- SnZrCl6 in R-3: hybrid DFT (HSE06) computed E_gap 3.2 eV
- manganese diboride in P63/mmc, keeping the WB2 lattice: hybrid DFT (HSE06) computed E_gap 0.0 eV; vs experimental value: unstrained MnB2 (P6/mmm): band gap 0 eV (a metal, no gap)
- InGaAsSb in Pmm2, under uniaxial strain of -3% in the [100] direction: DFT (PBEsol) computed E_gap 0.0 eV
- HfNi6Ge in P-6m2: hybrid DFT (HSE06) computed E_gap 0.0 eV
- AlInGa2N2As2 in Pm, +4.5% biaxial strain in the (001) plane: hybrid DFT (HSE06) computed E_gap 0.5 eV
- palladium monosilicide in Cmcm: hybrid DFT (HSE06) computed E_gap 0.0 eV; vs experimental value: PdSi (B31, Pnma): band gap 0 eV (a metal, no gap)
- AgInTe2 in I-42d, -0.8% biaxial strain in the (100) plane: GW (G₀W₀@HSE06) computed E_gap 1.1 eV; vs experimental value: unstrained AgInTe2 (chalcopyrite, I-42d): band gap 0.96 eV
- Ag2CdZrS4 in I-42m, biaxial ε_∥ = -0.5%, (100) plane: hybrid DFT (HSE06) computed E_gap 2.3 eV